Simulation summary

r2SCAN+rVV10 gives the reaction B-C + H2 → B-H + H-C of one molecule with one B-C bond in non-crystalline SiBCN with 8 atom % H (represented by Si28B24N54C8H10) (at one 1.42 Å bond picked for a low product, with the attacked B bonded to 1 N and 1 C, and the leaving C to 1 B and 2 Si at angles of 117° and 125° to the bond, at the transition state) (remark: the glass is a bond-switching model; other bonds change too; the attacked bond doesn't fully break) a Bader charge of the attacked B of 2.06 e, a Bader charge of the leaving C of -2.37 e, a Bader charge of the molecule's attacking H of -0.39 e and a Bader charge of the transferred H of 0.15 e.
r2SCAN+rVV10 gives the reaction B-O + H2O → B-OH + H-O of one molecule with one B-O bond in BSG oxide with a 4:15 B-to-Si atomic ratio (simulation cell Si30B8O72) (transition state of attack on B bonded to 3 O at one representative 1.36 Å bond, leaving O bonded to 1 B and 1 Si, 125° bond angle at that O) (remark: the glass is a bond-switching model) a Bader charge of the attacked B of 2.43 e, a Bader charge of the leaving O of -1.52 e, a Bader charge of the molecule's O of -1.34 e and a Bader charge of the transferred H of 0.64 e.
r2SCAN+rVV10 gives the reaction B-O + NH3 → B-NH2 + H-O of one molecule with one B-O bond in borophosphosilicate glass with three B and two P to 14 Si (modelled as Si28B6P4O75) (at one 1.36 Å bond picked for a low product, with the attacked B bonded to 3 O, and the leaving O to 1 B and 1 Si at an angle of 149° to the bond, with the molecule beside it, before it reacts) (remark: the glass is a bond-switching model) a Bader charge of the attacked B of 2.43 e, a Bader charge of the leaving O of -1.63 e, a Bader charge of the molecule's N of -1.37 e and a Bader charge of the transferred H of 0.47 e.